First-principles data

When Pd incorporated on the Ir sublattice (Pd$_{Ir}$) in L12 Ir$_3$Ti (1 in 24) is calculated with AM05 (remark: doubtful: it includes the strain energy of another functional's geometry), the substitution energy is 0.27 eV.
When Pd incorporated on the Au sublattice (Pd$_{Au}$) (next to 10 Au and 2 Ni) in cubic Au$_7$Ni (Fm$\bar{3}$m) (1 in 28) is calculated with PBEsol, the substitution energy is -0.29 eV.
When Bi incorporated on the Si sublattice (Bi$_{Si}$) in monoclinic MgCa$_2$Li$_4$Si$_2$N$_6$ (C2/m) (1 in 4) is calculated with SCAN (remark: doubtful: it includes the strain energy of another functional's geometry), the substitution energy is 8.15 eV.
When Nb incorporated on the Hf sublattice (Nb$_{Hf}$) in orthorhombic ordered Hf$_{0.5}$Zr$_{1.5}$N (Cmmm) (1 in 4) is calculated with GAM, the substitution energy is 0.57 eV.
When As incorporated on the Se sublattice (As$_{Se}$) (next to 3 Cu and 1 Hf) in triclinic HfCu$_2$Se$_2$Te (P$\bar{1}$) (1 in 8) is calculated with HSE06 (remark: doubtful: it includes the strain energy of another functional's geometry), the substitution energy is 2.05 eV.
When Zn incorporated on the Pt sublattice (Zn$_{Pt}$) (site 1 of 4) in tetragonal Pt$_9$ZrMg$_2$ (P4/mmm) (1 in 18) is calculated with MACE-MPA-0 (machine-learned potential), the substitution energy is 0.42 eV.
When Ru incorporated on the Ti sublattice (Ru$_{Ti}$) in β-TiAl$_2$O$_5$ (Cmcm) (1 in 6) is calculated with r2SCAN+D3(BJ), the substitution energy is 7.75 eV.
We ran PET-MAD-S 1.6 (machine-learned potential) on Ge incorporated on the In sublattice (Ge$_{In}$) (next to 3 Cu, 6 In and 2 Ni) in trigonal In$_3$CuNi (P3m1) (1 in 18) and found that its substitution energy is 0.58 eV.